First-principles data

When the recoil ejection of H from the surface of HBr-modified Si(100) (6.8 HBr nm⁻² added to the bare p(2×2) buckled-dimer surface) (single trajectory, H bonded to 1 surface Si atom and 1.61 Å lower than the highest atom, given 4.032 eV of kinetic energy along the outward normal, 1.18 nm² supercell, T = 0 K) is calculated with r2SCAN molecular dynamics, the normal kinetic energy of the H atom at 1.96 fs is 3.74 eV, the normal kinetic energy of the H atom at 4.07 fs is 2.87 eV, the normal kinetic energy of the H atom at 6.18 fs is 1.68 eV, the normal kinetic energy of the H atom at 9.93 fs is 0.56 eV, the normal kinetic energy of the H atom at 16.17 fs is 0.25 eV and the normal kinetic energy of the H atom at 24.35 fs is 0.22 eV.